Simulation summary

* otherwise clean (110)-oriented InSb surface, reaction Cl* + H* → HCl(g) (recombinative desorption) at two bonded surface atoms (In-Cl and Sb-H), surface cell area 1.80 nm²: r2SCAN+rVV10 Cl-H distance at the transition state (a bond that the reaction forms) 1.72 Å, Sb-H distance at the transition state (a bond that the reaction breaks) 1.95 Å, In-Cl distance at the transition state (a bond that the reaction breaks) 2.60 Å, lower bound on the transition state's imaginary frequency 564 cm-1